DFT (r2SCAN) predicts that AlMnZnS4 (Imma) has an average Bader volume per Zn atom of 13.4 Å³, an average Bader volume per Mn atom of 9.9 Å³, an average Bader volume per Al atom of 4.6 Å³ and an average Bader volume per S atom of 24.8 Å³.

DFT (r2SCAN) gives TaNb14Rh (P4/mmm) a reflectivity at 450 nm of 59 %, a reflectivity at 550 nm of 62 %, a reflectivity at 633 nm of 64 % and a reflectivity at 650 nm of 64 %.

DFT (r2SCAN) gives Na4LiBiO5 (C2/m) a volume per atom of 12.9 A^3/atom.

DFT (r2SCAN) gives IrCu8 (I4/mmm) an electron occupation of the 5d subshell per iridium atom of 8.4, a normalized first moment of the occupied Ir 5d projected density of states about EF of -2.51 eV, an electron occupation of the 3d subshell per copper atom of 9.8 and a normalized first moment of the occupied Cu 3d projected density of states about EF of -2.83 eV.